formula  system  theory  result
gas-phase ligand exchange AlH(CH3)2 + Al(N(CH3)2)3 → Al(N(CH3)2)(CH3)2 + AlH(N(CH3)2)2  -  ωB97X-D3(BJ)  Al-N distance (new bond, first product) 1.78 Å; Mayer bond order (MBO) of the newly formed Al–N bond in the first product 1.14; q_Al (Hirshfeld, product 1) 0.57 e; r(Al–H) for the bond formed in the second product 1.58 Å; second-product Mayer bond order for the newly created Al–H bond 0.98; partial atomic charge of aluminum in the second product (Hirshfeld method) 0.53 e
intermediate of HF/H3O⁺-mediated Al-N bond scission in Al(OH)F(H2O)-NHAl(OH)2(H2O), a cluster model of AlN, in aqueous solution  3 further explicit waters, etchant at 1 mol/L, its parts already together, a path on which the metal first binds the new group; at this point: with the bond whole and a new group other than water on the metal  B3LYP-D4/C-PCM  Al-N bond distance (bond to the leaving group) 2.000 Å